## C2H8FN4O4P [Cc], -1.5% uniaxial strain along [001], other dimensions held
rVV10 results
elastic strain energy: 0.154 meV/atom
uniaxial tensile stress (negative in compression): -0.462 GPa

## monoclinic La2 Mo4 O15 [P21/c], +0.5% biaxial strain in the (001) plane
MACE-MPA-0 (machine-learned potential) results
elastic strain energy: 0.162 meV/atom
average in-plane stress (σxx + σyy)/2 (tensile > 0): 0.347 GPa

## tetragonal Ba1 La1 Mn2 S5 [P4/mmm], +1.5% biaxial strain in the (001) plane
MACE-MPA-0 (machine-learned potential) results
elastic strain energy: 4.522 meV/atom
average in-plane stress (σxx + σyy)/2 (tensile > 0): 2.076 GPa

## cubic Ga1 Ni1 Pt1 Rh1 [F-43m], +2.25% biaxial strain in the (110) plane
PET-OMat-S (machine-learned potential) results
elastic strain energy: 11.95 meV/atom
average in-plane stress (σxx + σyy)/2 (tensile > 0): 5.871 GPa

## rhombohedral Au1 Ca2 Cl1 O2 [R-3m], -2% biaxial strain in the (0001) plane
rSCAN results
elastic strain energy: 6.320 meV/atom
average in-plane stress (σxx + σyy)/2 (tensile > 0): -2.679 GPa

## tetragonal Au2 In1 Zr3 [P4/mmm], +1% uniaxial strain along [001]
DFT (PBEsol) results
remark: doubtful
elastic strain energy: 0.612 meV/atom

## trigonal S1 Se1 W1 [P3m1], +0.75% biaxial strain in the (0001) plane
PET-OMat-S+D3(BJ) (machine-learned potential) results
elastic strain energy: 1.483 meV/atom
average in-plane stress (σxx + σyy)/2 (tensile > 0): 1.741 GPa

## Na2VS2F [C2/m], +1.12% shear strain between [010] and [100]
MACE-MPA-0 (machine-learned potential) results
elastic strain energy: 0.182 meV/atom
σ_shear: 0.323 GPa